Computed values

| Crystal | Space group | Theory | Rigidity modulus [GPa] | Young modulus [GPa] | Poisson ratio (ν) | D_calc [g/cm^3] | Bulk modulus −V(∂P/∂V) [GPa] | Universal anisotropy index (5G_V/GR + KV/KR − 6) |
|---|---|---|---|---|---|---|---|---|
| La4Sb2AsSe | P2/m | r2SCAN+rVV10 | 37.5 | 94.3 | 0.26 | 6.24 | 64.9 | 1.4 |
| K2Dy4Cu4Se9 | C2/m | r²SCAN | 30.3 | 75.9 | 0.25 | 6.22 | 50.7 | 0.24 |
| BeCd4Se5 | I-4 | r2SCAN+rVV10 | 19.5 | 52.6 | 0.35 | 5.54 | 58.4 | 0.92 |
| Al3PtNb2 | P63/mmc | r²SCAN | 113 | 281 | 0.24 | 8.20 | 179 | 0.02 |
| FeZrHfSi2 | C2/m | r²SCAN | 101 | 248 | 0.22 | 7.94 | 148 | 0.33 |
| SnNiSc2 | P21/m | r²SCAN | 38.0 | 99.3 | 0.31 | 5.67 | 79.5 | 3.3 |
| Ga2CrV3C2 | P3m1 | r²SCAN | 124 | 300 | 0.20 | 6.52 | 169 | 0.10 |
| InGeTe2 | R-3m | r2SCAN+rVV10 | 24.1 | 62.7 | 0.30 | 6.60 | 52.6 | 1.1 |
| Ir8Fe | I4/mmm | r²SCAN | 204 | 511 | 0.25 | 21 | 344 | 0.23 |
| In3AgY | I4mm | r²SCAN | 28.2 | 74.5 | 0.32 | 7.40 | 69.1 | 0.29 |
| Rh5LaSb2 | Immm | r²SCAN | 52.9 | 143 | 0.35 | 9.98 | 154 | 0.52 |
| Ho2MgSe4 | Fd-3m | r2SCAN+rVV10 | 21.4 | 57.2 | 0.34 | 5.81 | 59.8 | 0.59 |